Computed values

[r2SCAN+U] ClCsMn2O7V2 [Pma2]: mean on site force constant (Cs) = 19 N/m, mean on site force constant (Mn) = 125 N/m, mean on site force constant (V) = 786 N/m, mean on site force constant (O) = 238 N/m, mean on site force constant (Cl) = 51 N/m
[r²SCAN] Cu4MnS7Si2 [C2]: mean on site force constant (Cu) = 65 N/m, mean on site force constant (Mn) = 107 N/m, mean on site force constant (Si) = 272 N/m, mean on site force constant (S) = 175 N/m
[r²SCAN] NaSr3NbO6 [R-3c]: mean on site force constant (Na) = 77 N/m, mean on site force constant (Sr) = 121 N/m, mean on site force constant (Nb) = 456 N/m, mean on site force constant (O) = 153 N/m
[r2SCAN+U] calcium bismuth chromium oxide Ca2BiCrO6 [Cmc21]: mean on site force constant (Ca) = 121 N/m, mean on site force constant (Bi) = 247 N/m, mean on site force constant (Cr) = 703 N/m, mean on site force constant (O) = 195 N/m
[r²SCAN] γ-AlLiO4Si: mean on site force constant (Li) = 66 N/m, mean on site force constant (Al) = 479 N/m, mean on site force constant (Si) = 763 N/m, mean on site force constant (O) = 346 N/m
[r2SCAN+rVV10] silver gallium telluride (AgGaTe2) [P-4m2]: mean on site force constant (Ag) = 59 N/m, mean on site force constant (Ga) = 115 N/m, mean on site force constant (Te) = 116 N/m
[r2SCAN+rVV10] Se2TeZn3 [Cc]: mean on site force constant (Zn) = 97 N/m, mean on site force constant (Te) = 139 N/m, mean on site force constant (Se) = 137 N/m
[r2SCAN+U] B2NiO6Si [R-3]: mean on site force constant (Ni) = 183 N/m, mean on site force constant (Si) = 469 N/m, mean on site force constant (B) = 641 N/m, mean on site force constant (O) = 406 N/m